{"compound": "amorphous In-Ga-Zn oxide (In:Ga:Zn = 1:4:1)", "system": "O atom (bonded to 2 In and 1 Ga; to 2 In and 2 Ga without the defect; 2.41 Å from the defect) at an O vacancy holding one H (charge +1; as H on metal; the missing O was bonded to 1 In and 2 Ga; nearest metals Ga at 1.7 Å, Ga at 1.9 Å, In at 2.2 Å, Ga at 3.4 Å and In at 3.4 Å)", "method": "r2SCAN", "remark": "such values missed their lab check; a learned potential made the glass", "oxygen-17 quadrupolar coupling C_Q [MHz]": 4.56, "electric field gradient asymmetry parameter": 0.35}
{"compound": "alpha-GaN", "system": "Fe_{Ga}–H_{i} pair, 0 charge state, spin-2, near-Cs symmetry", "method": "HSE06", "summed spin population Σρ(Fe) [electrons]": 3.58, "summed spin population Σρ(Ga) [electrons]": 0.07, "summed spin population Σρ(H) [electrons]": 0.01, "summed spin population Σρ(N) [electrons]": 0.34}
{"compound": "C on O's site in a stack of amorphous SiO2 between Mo(110) electrodes with 1.8 more O per nm²", "system": "interface 1, 1.4 Å from the electrode's outermost plane, site bonded to 2 Mo and 1 Si, 8.9×10¹³ /cm²", "method": "r2SCAN", "remark": "one site in one model", "defect-to-electrode electron transfer (Bader charge analysis)": -0.39, "shortest bond length of the C atom, to Si [angstrom]": 1.85, "Bader charge on C [e]": -1.84}
{"compound": "F at an interstitial site in a-In2O3", "system": "site of a threefold-coordinated fluoride anion at charge -1, F–In distances of 2.17, 2.26 and 2.55 Å, Fermi energy at the conduction band edge, with respect to ½F2", "method": "HSE06", "remark": "a learned potential made the glass; not checked against measurements; one site in one model", "ΔEf (charge -1) [eV]": -2.76}